Calculations on Y6InBiC2 [Fm-3m] with MACE-MPA-0 (machine-learned potential) yield a bulk elastic modulus of 81 GPa. With PBEsol, we obtain for WMoCuAl9 [P312] a bulk elastic modulus of 132 GPa. With PBEsol, we obtain for tetragonal NaCuHgSnS₄ [I-4, no. 82] a bulk elastic modulus of 53 GPa. With rVV10, we obtain for trigonal Re₂SSeTe₂ [P3m1, no. 156] a bulk elastic modulus of 40 GPa. Calculations on NiSiS3 [C2/m] with rVV10 yield a bulk elastic modulus of 31 GPa. Calculations on cubic Mg₃AuN [Pm-3m, no. 221] with PBEsol yield a bulk elastic modulus of 91 GPa. With LDA, we obtain for KLi2AsS4 [I-42m] a bulk elastic modulus of 34 GPa. With PET-OMat-S (machine-learned potential), we obtain for orthorhombic ordered SrSi₁.₅Ge₀.₅ [Pmm2, no. 25] a bulk elastic modulus of 43 GPa. With PBEsol, we obtain for trigonal HfZr₄VN₆ [P3m1, no. 156] (remark: not the ground state; doubtful) a bulk elastic modulus of 276 GPa. Calculations on tetragonal CsCdP [P4/nmm, no. 129] with PET-MAD-S 1.6 (machine-learned potential) yield a bulk elastic modulus of 24 GPa. Calculations on rhombohedral Sc₂OS [R-3m, no. 166] with SevenNet-l3i5 (machine-learned potential) yield a bulk elastic modulus of 120 GPa. With LDA, we obtain for trigonal SrAg₂S₂ [P-3m1, no. 164] a bulk elastic modulus of 75 GPa.